DFT results

Within DFT (r2SCAN), Na₃GaGeO₅ (Pna2₁) is found to have a ΔHf of -2.0 eV per atom.
Within r2SCAN+rVV10, Cu2GaSe2I (P-4m2) is found to have a ΔHf of -0.4 eV per atom.
WNiIr (Ama2) was studied in DFT (r2SCAN), where its ΔHf equals -0.2 eV per atom.
Ga₄SiS₄ (I4̄) was studied in DFT (r2SCAN), where its ΔHf equals -0.6 eV per atom.
KYW₂O₈ (P4/nnc) was studied in hybrid DFT (HSE06), where its ΔHf equals -2.6 eV per atom.
BaOsH₈ (I4̄m2) was studied in DFT (r2SCAN), where its ΔHf equals -0.4 eV per atom.
Within DFT (PBE), KFeRuO₄ (I4̄) is found to have a ΔHf of -1.1 eV per atom.
Within hybrid DFT (HSE06), Pr2CuGaO6 (P21/c) is found to have a ΔHf of -2.3 eV per atom.
Within DFT (PBE), Li₂PtAl (F4̄3m) is found to have a ΔHf of -0.7 eV per atom.
POI₃ (P2₁/m) was studied in optB86b-vdW, where its ΔHf equals -0.5 eV per atom.
Within DFT (PBE), Ti₂VMo (F4̄3m) is found to have a ΔHf of 0.0 eV per atom.
Within r2SCAN+rVV10, K9Mg8Sb7O30 (Cm) is found to have a ΔHf of -2.2 eV per atom.
W₂N₃ (R3̄m) was studied in r2SCAN+rVV10, where its ΔHf equals -0.2 eV per atom.
Li₂PbO₂ (Imm2) was studied in HSE06+D3, where its ΔHf equals -1.6 eV per atom.
Within DFT (r2SCAN), Ra₂YPaO₆ (C2/m) is found to have a ΔHf of -3.6 eV per atom.
Within DFT (r2SCAN), AgGaTe₂ (P4₁2₁2) is found to have a ΔHf of -0.3 eV per atom. When AgGaTe2 (I-42d) is measured, the formation enthalpy is -119.6 kJ/mol (298 K, EMF).